DFT results

1. ordered Mg0.5Zn0.5O [P4/mmm, no. 123]: SevenNet-l3i5+D3(BJ) (machine-learned potential) energy relative to the C2/m order 3.298 meV/atom
2. SnGeSe4 [P-1]: PBE+D3(BJ) energy relative to the C2/m order 0.213 meV/atom
3. ordered K0.5Na0.5GaO2 [P-1, no. 2]: r²SCAN+rVV10 (remark: doubtful: it includes the strain energy of another functional's geometry) energy relative to the C2/m order 2.651 meV/atom
4. SnIn [P4/mmm]: MACE-MPA-0 (machine-learned potential) energy relative to the C2/m order -1.352 meV/atom
5. ordered Sn0.5Ge0.5Te [C2/m, no. 12], chemically ordered, R-3m: HSE06 (remark: doubtful: it includes the strain energy of another functional's geometry) energy relative to the C2/m order -7.573 meV/atom
6. YScIn2N4 [P-1, no. 2]: PBE energy relative to the C2/m order 9.110 meV/atom
7. ordered LiTa0.5Nb0.5O3 [C2, no. 5]: PBEsol energy relative to the C2/m order 0.620 meV/atom
8. MoSeTe [Imm2], Imm2 order with 65% unlike pairs: PET-MAD-S 1.6 (machine-learned potential) (remark: doubtful: it includes the strain energy of another functional's geometry) energy relative to the C2/m order -3.489 meV/atom